First-principles data

crystal	symmetry	system	functional	remark	result
ordered GeSe₀.₂₅S₀.₇₅	P1̄	Cd dopant on a Ge site (Cd(Ge)), ordered alloy, Wyckoff position 2i, coordinated by 3 S at an average distance of 2.44 Å	r2SCAN+rVV10	this charge state isn't settled	Bader charge on Cd for defect charge state q = -2 0.56 e
rhombohedral YOF	R-3m	Cd on Y's site	r²SCAN	this charge state isn't settled	Bader charge on Cd for defect charge state q = +2 1.43 e
CdF₂(111)	-	top Cd atom (originally bonded to 7 F) carrying 2 CO, 1.50 nm² surface cell	r2SCAN+rVV10	a state may be metastable	net Bader charge on the Cd atom 1.42 e; total ligand charge from Bader analysis 0.10 e; outward relaxation of the Cd atom 1.43 Å; shortest Cd–surface bond length 2.10 Å; remaining back-bond count of the Cd atom to the surface 4